Simulation summary

Within DD-PBE0 on HSE06 geometries, a substitutional Mn impurity at the Ti site (Mn_Ti) in rutile (titanium dioxide) (charge -2, spin 5/2, about D2h symmetry, nucleus: Mn with 6 O at 2.07 to 2.11 Å, part of the defect and with the most spin) (remark: transition-metal guests' couplings missed their lab check; the orbital term is left out, and may be large) is found to have an A_iso(⁵⁵Mn) of -143 MHz and an axial hyperfine constant b(⁵⁵Mn) (A∥ = A_iso + 2b) of 0.92 MHz.

The F interstitial paired with a substitutional Mn impurity at the Ga site (Fᵢ–Mn_Ga) in hexagonal gallium nitride (charge -1, spin 2, about Cs symmetry, nucleus: Mn with 1 F at 1.82 Å and 4 N at 1.95 to 2.08 Å, part of the defect and with the most spin) was studied in DFT-HSE06 (remark: transition-metal guests' couplings missed their lab check; the orbital term is left out, and may be large), where its A_iso(⁵⁵Mn) equals -103 MHz and its axial hyperfine constant b(⁵⁵Mn) (A∥ = A_iso + 2b) equals -31.0 MHz.